DFT results

Within r2SCAN+rVV10, the reaction O-GeCl3* + Sb(SiMe3)3 → O-GeCl2(Sb(SiMe3)2)* + SiMe3Cl (ligand swap with a co-reactant; following O-H* + GeCl4 → O-GeCl3* + HCl; the grafted Ge is bonded to one O of the surface) on alpha-cristobalite SiO2 (101) surface, single silanol coverage 4.9 /nm² (1.63 nm² surface cell) is found to have a change in activation energy on including ZPE, with the adsorbed state as the initial state of -0.01 eV, a zero-point vibrational energy (ZPVE) correction to the TS energy, relative to the separated reactants of -0.01 eV and a zero-point correction to ΔE_rxn, from the separated reactants to the separated products of 0.00 eV. Within r2SCAN+rVV10, the reaction Si2Cl6(g) → Si2Cl5* + Cl* (dissociative adsorption; the two halves go to facing atoms of two dimer rows) at whichever two nearby dimer atoms give the lowest path (bare Ge and bare Ge) on unpassivated, adsorbate-free Ge(001) surface, 2×1 (2.56 nm² surface cell) is found to have a ΔZPE‡ from the initial state of the path of -0.01 eV, a zero-point vibrational energy (ZPVE) correction to the TS energy, relative to the separated reactants of 0.00 eV, a zero-point vibrational energy (ZPVE) correction to the adsorption energy of the reactant before it reacts of 0.00 eV and a ΔZPE of reaction (separated reactants → product) of 0.02 eV.